Calculated properties

| Formula | Symmetry | Case | Theory | E_vac − EF [eV] |
|---|---|---|---|---|
| tetragonal Ba5Ag (101) | No. 123 | 8.1 Å film | HISS | 2.36 |